Computed values

Formula; Space group; System; Method; Result
AgBiCu2F8(112) surface; I422; outermost layer F, subsurface F, F, F and AgBiCu2; DFT-r2SCAN; atom-projected moment m of the Cu atoms closest to the surface 0.74 μ_B
Rb4CuSi2O7(10-1) surface; P-1; outermost layer Rb, subsurface Rb and 2 O; DFT-r2SCAN; atom-projected moment m of the Cu atoms closest to the surface 0.61 μ_B
CoPt4(105) surface; I4/mmm; outermost layer CoPt4, subsurface CoPt4; DFT-r2SCAN; "atom-projected moment m of the Pt atoms closest to the surface 0.24 μ_B; atom-projected moment m of the Co atoms closest to the surface 2.30 μ_B"
C12H10Eu2O16; P-1; (010) surface, ending in O over O and EuH; r²SCAN+rVV10; atom-projected moment m of the Eu atoms closest to the surface 6.07 μ_B
NiSnTeO6(10-10) surface; P-31c; outermost layer NiO2 (out of NiTeO4), subsurface TeO2 (out of NiTeO4) and Sn2O4; r²SCAN+U; atom-projected moment m of the Ni atoms closest to the surface 1.59 μ_B
Gd2US5(110) surface; Pnma; outermost layer S, subsurface 2 S; DFT-r2SCAN; "atom-projected moment m of the Gd atoms closest to the surface 6.96 μ_B; atom-projected moment m of the U atoms closest to the surface 1.90 μ_B"
ScTiO3(0001) surface; R-3; outermost layer Sc, subsurface 3 O; r²SCAN+U; atom-projected moment m of the Ti atoms closest to the surface 0.52 μ_B
SrCaCoF7(100) surface; Pnma; outermost layer F, subsurface CaF4; r²SCAN+U; atom-projected moment m of the Co atoms closest to the surface 3.05 μ_B
double perovskite La2MgRhO6(111) surface; -; outermost layer 4 O, subsurface O; DFT-r2SCAN; atom-projected moment m of the Rh atoms closest to the surface 0.52 μ_B
defect chalcopyrite cobalt thiogallate(001) surface; -; outermost layer half a layer of Ga, subsurface 2 S; DFT-r2SCAN; atom-projected moment m of the Co atoms closest to the surface 2.19 μ_B
TiNbFe4(100) surface; F-43m; outermost layer half a layer of Ti, subsurface 2 Fe; DFT-r2SCAN; "atom-projected moment m of the Ti atoms closest to the surface 1.22 μ_B; atom-projected moment m of the Fe atoms closest to the surface 2.85 μ_B; atom-projected moment m of the Nb atoms closest to the surface 0.81 μ_B"
Nb4VSi3; I4/mcm; (101) surface, ending in Nb over Si; DFT-r2SCAN; atom-projected moment m of the V atoms closest to the surface 1.55 μ_B
Ti2ON(100) surface; P4/mmm; outermost layer half a layer of TiO, subsurface TiN; DFT-r2SCAN; atom-projected moment m of the Ti atoms closest to the surface 0.25 μ_B
CrNb4S8(0001) surface; P6_3/mmc; outermost layer half a layer of Cr, subsurface 4 S; DFT-r2SCAN; atom-projected moment m of the Cr atoms closest to the surface 3.55 μ_B
Mn3GeC(110) surface; Pm-3m; outermost layer half a layer of Mn, subsurface MnGeC; DFT-r2SCAN; atom-projected moment m of the Mn atoms closest to the surface 3.34 μ_B
K2Cu(CO3)2; Fdd2; (010) surface, ending in O over O, half a plane of C and KO; DFT-r2SCAN; atom-projected moment m of the Cu atoms closest to the surface 0.61 μ_B